Calculated properties

Hf1 Ni1 Pt1 Si2 (space group I-4m2)
functional: rVV10
ΔEf: -0.64 eV atom⁻¹

Li1 Mg1 (space group P-6m2)
functional: OFR2
ΔEf: -0.03 eV atom⁻¹

Co2 Ge1 Ni1 Si2 (space group P4mm)
functional: GGA-PBEsol
ΔEf: -0.38 eV atom⁻¹

ordered K0.5Rb0.5TlO (space group Cm)
functional: HSE06 hybrid DFT
ΔEf: -0.90 eV atom⁻¹

TiRuAl5 (space group P4/mmm)
functional: r2SCAN meta-GGA
ΔEf: -0.50 eV atom⁻¹

ordered Ti0.5Zr0.5Ni (space group Amm2)
functional: vdW-DF-cx
ΔEf: -0.41 eV atom⁻¹

Al6 Cu1 La1 (space group P4/mmm)
functional: vdW-DF-cx
remark: doubtful: it includes the strain energy of another functional's geometry
ΔEf: -0.29 eV atom⁻¹

NaLiSe2 (space group P-6m2)
functional: DFT-LDA
ΔEf: -0.84 eV atom⁻¹

IrRhCdGa (space group F-43m)
functional: rSCAN
ΔEf: -0.28 eV atom⁻¹

S6 Sn2 Ti1 (space group C2/m)
functional: DFT-LDA
remark: doubtful: it includes the strain energy of another functional's geometry
ΔEf: -0.76 eV atom⁻¹

C2 N3 Ta2 V3 (space group P-6m2)
functional: vdW-DF-cx
ΔEf: -0.87 eV atom⁻¹

Fe1 Rh2 Sb1 (space group I4/mmm)
functional: TM
remark: doubtful: it includes the strain energy of another functional's geometry
ΔEf: -0.33 eV atom⁻¹

KNaZn3O4 (space group Cm)
functional: GGA-PBEsol
ΔEf: -1.43 eV atom⁻¹

Bi1 Lu2 O8 Sb1 (space group C2)
functional: HSE06 hybrid DFT
ΔEf: -2.18 eV atom⁻¹

Na2 Rb2 Se4 Ti1 (space group C222)
functional: r2SCAN+D3(BJ)-ATM
ΔEf: -1.38 eV atom⁻¹

Ba2CdCaSe4 (space group P2/m)
functional: SevenNet-l3i5 (machine-learned potential)
ΔEf: -1.62 eV atom⁻¹